Computed values

Q: What does LDA give for α-quartz SiO2 (P3121) (+2.25% biaxial strain in the (0001) plane)?
A: The strain energy E_s is 3.156 meV/atom and the mean in-plane normal stress in the tension-positive convention is 1.838 GPa.

Q: What does GFN1-xTB (tight binding) give for corundum-type gallium sesquioxide ((11-20) plane strained biaxially by -0.5%)?
A: The strain energy E_s is 0.345 meV/atom and the mean in-plane normal stress in the tension-positive convention is -1.088 GPa.

Q: What does PBEsol give for Al2Ga2InYP6 (Cm) ((010) plane strained biaxially by -0.8%)?
A: The strain energy E_s is 1.307 meV/atom and the mean in-plane normal stress in the tension-positive convention is -1.103 GPa.

Q: What does SevenNet-l3i5 (machine-learned potential) give for Sn2Hf4SiGeO16 (P-4m2) (-0.8% axial strain in the [110] direction)?
A: The strain energy E_s is 0.292 meV/atom and the uniaxial stress σ (positive in tension) is -0.936 GPa.

Task: estimate the PET-MAD-S 1.6+D3(BJ) (machine-learned potential) result for zircon-type YAsO4 (I41/amd) (-0.8% uniaxial strain along [100]).
Answer: strain energy E_s 0.576 meV/atom and uniaxial stress σ (positive in tension) -1.813 GPa

Task: estimate the PBE result for CuBiSeO (P4/nmm) (+0.8% axial strain in the [100] direction).
Answer: strain energy E_s 0.229 meV/atom

Q: What does MACE-MPA-0 (machine-learned potential) give for Zn5CdS3Se3 (P3m1) (+1.5% [1-100]/[11-20] shear strain)?
A: The strain energy E_s is 0.475 meV/atom and the shear stress is 0.442 GPa.

Task: estimate the PBE+D3(BJ) result for ZrHf3S5Se3 (Cm) ((100) plane strained biaxially by -1%).
Answer: strain energy E_s 2.167 meV/atom and mean in-plane normal stress in the tension-positive convention -1.572 GPa

Q: What does MACE-MPA-0 (machine-learned potential) give for LiHS (lithium bisulfide) (Pmc21) (-2% axial strain in the [010] direction)?
A: The strain energy E_s is 0.714 meV/atom and the uniaxial stress σ (positive in tension) is -0.726 GPa.

Q: What does PBEsol give for Sn4SSe2Te (Pmmm) (+2.25% shear strain between [001] and [010])?
A: The strain energy E_s is 0.619 meV/atom and the shear stress is 0.329 GPa.

Task: estimate the MACE-MPA-0 (machine-learned potential) result for FeCo2Ni (Cmmm) (-0.5% biaxial strain in the (001) plane).
Answer: strain energy E_s 0.569 meV/atom and mean in-plane normal stress in the tension-positive convention -1.643 GPa

Task: estimate the PET-OMAD-S (machine-learned potential) result for hexagonal zinc monosulfide (+1% axial strain in the [0001] direction).
Answer: strain energy E_s 0.744 meV/atom and uniaxial stress σ (positive in tension) 1.250 GPa

Q: What does PET-OMat-S (machine-learned potential) give for Ba2FeNbO6 (barium ferroniobate) (P4/mmm) ((001) plane strained biaxially by +1%)?
A: The strain energy E_s is 2.441 meV/atom and the mean in-plane normal stress in the tension-positive convention is 2.730 GPa.

Task: estimate the PET-OMAD-S (machine-learned potential) result for an isolated sheet of ZrHfSe3Te (-0.5% in-plane biaxial strain).
Answer: strain energy E_s 0.390 meV/atom and average in-plane stress σ_2D (+ tensile, − compressive) -0.312 N/m

Q: What does PBE give for Al3LuO6 (R3) ((11-20) plane strained biaxially by +2.25%)?
A: The strain energy E_s is 9.411 meV/atom and the mean in-plane normal stress in the tension-positive convention is 6.748 GPa.

Q: What does GFN1-xTB (tight binding) give for TiO2 (titanium(IV) oxide) (P6222) (-4.5% biaxial (11-20) strain at constant perpendicular cell length)?
A: The strain energy E_s is 30.52 meV/atom and the mean in-plane normal stress in the tension-positive convention is -6.826 GPa.

Q: What does EAM (force field) give for hexagonal close-packed zirconium ((10-10) plane strained biaxially by -3%)?
A: The strain energy E_s is 20.34 meV/atom and the mean in-plane normal stress in the tension-positive convention is -4.733 GPa.

Q: What does PET-MAD-S 1.6+D3(BJ) (machine-learned potential) give for an isolated sheet of CdPSe3 (+2% in-plane biaxial strain) (remark: doubtful)?
A: The strain energy E_s is 6.067 meV/atom and the average in-plane stress σ_2D (+ tensile, − compressive) is 1.271 N/m.

Q: What does PBEsol give for Co2P (Pnma) (+2.4% biaxial strain in the (100) plane)?
A: The strain energy E_s is 11.28 meV/atom and the mean in-plane normal stress in the tension-positive convention is 6.874 GPa.

Task: estimate the PBE result for zincblende indium monoantimonide (F-43m) (uniaxial strain ∥ [001]: +2%, transverse dimensions constant).
Answer: strain energy E_s 1.715 meV/atom and uniaxial stress σ (positive in tension) 1.081 GPa

Task: estimate the LDA result for Al4GaAs5 (Imm2) (+1% axial strain in the [001] direction).
Answer: strain energy E_s 0.518 meV/atom and uniaxial stress σ (positive in tension) 0.768 GPa

Task: estimate the MACE-MPA-0 (machine-learned potential) result for an isolated sheet of GeSb2STe3 (uniaxial Δa/a_0 = +1.6%, with a the shortest lattice vector).
Answer: strain energy E_s 1.116 meV/atom and σ_2D (uniaxial, tensile positive) 1.008 N/m

Task: estimate the SevenNet-l3i5 (machine-learned potential) result for Mo2TaZr2Hf (Imm2) ((001) plane strained biaxially by +1.5%).
Answer: strain energy E_s 4.396 meV/atom and mean in-plane normal stress in the tension-positive convention 2.307 GPa

Q: What does PBE+D3(BJ) give for Sn2S3Se (Pm) (+3% biaxial (100) strain at constant perpendicular cell length)?
A: The strain energy E_s is 17.64 meV/atom and the mean in-plane normal stress in the tension-positive convention is 3.979 GPa.

Q: What does SevenNet-0 (machine-learned potential) give for NdNiPdAl3 (P63/mmc) (-1.5% biaxial strain in the (0001) plane, other dimensions held)?
A: The strain energy E_s is 6.224 meV/atom and the mean in-plane normal stress in the tension-positive convention is -3.951 GPa.

Task: estimate the MACE-MPA-0 (machine-learned potential) result for NbZrHfN3 (I4mm) (+2% biaxial (110) strain at constant perpendicular cell length).
Answer: strain energy E_s 17.66 meV/atom and mean in-plane normal stress in the tension-positive convention 11.42 GPa

Q: What does PBEsol give for Al2PAs (R3m) ((0001) plane strained biaxially by -1.2%)?
A: The strain energy E_s is 3.500 meV/atom and the mean in-plane normal stress in the tension-positive convention is -2.140 GPa.

Task: estimate the PBE result for HfO2 (hafnium(IV) oxide) (P42/nmc) (+3% [100]/[001] shear strain).
Answer: strain energy E_s 0.197 meV/atom and shear stress 0.189 GPa

Task: estimate the SevenNet-l3i5 (machine-learned potential) result for Ti3SrBa2O9 (Cmmm) ((001) plane strained biaxially by -1.5%).
Answer: strain energy E_s 5.763 meV/atom and mean in-plane normal stress in the tension-positive convention -4.925 GPa

Task: estimate the MACE-MPA-0 (machine-learned potential) result for cubic trivanadium silicide ((001) plane strained biaxially by +2%).
Answer: strain energy E_s 7.883 meV/atom and mean in-plane normal stress in the tension-positive convention 4.782 GPa

Task: estimate the PBEsol result for SrCaTi2O6 (I-42m) (+1.6% biaxial strain in the (001) plane, other dimensions held).
Answer: strain energy E_s 6.463 meV/atom and mean in-plane normal stress in the tension-positive convention 5.914 GPa

Q: What does PBEsol give for CuInW2O8 (C2/c) (+1% biaxial strain in the (001) plane)?
A: The strain energy E_s is 1.087 meV/atom and the mean in-plane normal stress in the tension-positive convention is 1.794 GPa.